Computed values

Compound; System; Method; Remark; Result
an O vacancy near the interface of amorphous ZrO2 on amorphous Al2O3; 3.0 Å into the amorphous Al2O3 from interface 1, at a site bonded to 3 Al; HSE06; one site in one model; "net magnetic moment (spin only) in charge state +1 1 μ_B; closest Al–Al distance across the vacancy at charge +1 3.26 Å; largest atomic Hirshfeld spin population, on Al, charge state +1 0.45 μ_B"
In-Ga-Zn oxide (amorphous, 10:1:1 metal atomic ratio); O atom (bonded to 4 In at 2.12 to 2.34 Å), sample 4, generated by quenching, no defect introduced; r²SCAN with semicore states; "such values missed their lab check; a learned potential made the glass"; ¹⁷O quadrupole coupling constant (C_Q) 2.39 MHz
amorphous SiN:H containing 20 at.% hydrogen (modeled as Si₄₄N₆₂H₂₆); reaction Si-N + H2S → Si-SH + H-N of one molecule with one Si-N bond, at one 1.79 Å bond picked for a low transition state, with the attacked Si bonded to 1 H and 3 N, and the leaving N to 1 H and 2 Si at angles of 119° and 126° to the bond, before the molecule comes; r²SCAN+rVV10; the glass is a bond-switching model; "Bader charge on Si at the site of attack 3.00 e; Bader charge q(N) of the leaving atom -1.95 e"
TiN(111) covered by 2/3 ML O + 1/3 ML OH, both on the N sites that continue the bulk lattice; "surface Ti atom (bonded to 3 O, and to 2 O of the adsorbate; 0.9 Å above the adsorbate-free surface's top heavy atom) beside reacted H2O2 (split into 2 × OH (on Ti)), adsorbed at an areal density of 1.08/nm²"; PBEsol ΔSCF on r²SCAN+rVV10 geometries; "its lab check passed, but had no case like this; an idealized termination; other products may be lower"; XPS chemical shift of Ti 2p3/2 from the substrate component 1.30 eV